| crystal | space group | method | result |
|---|---|---|---|
| CsAg | Fm-3m | DFT (PBE) | net moment 0.00 μB per atom |
| Li3VO4 | I-42m | DFT (r2SCAN) | energy of formation -2.54 eV per atom |
| TiCrO3 | Ibca | r2SCAN+U+rVV10 | calculated least direct gap 0.68 eV |
| InPtTiLi | F-43m | hybrid DFT (HSE06) | calculated least direct gap 1.95 eV |
| S2O3Cl3 | P1 | r2SCAN+D4 | energy of formation -0.72 eV per atom |
| CaMnO2 | Pmmn | r2SCAN+U | net moment 0.00 μB per atom |
| Li2SrS2 | P-3m1 | r2SCAN+rVV10 | net moment 0.00 μB per atom |
| NaLaW2O8 | I-4 | an optimally tuned hybrid (PBE-based, with a spin-orbit correction) | calculated excess of the least direct gap over the band gap, by the optimally tuned hybrid 0.09 eV |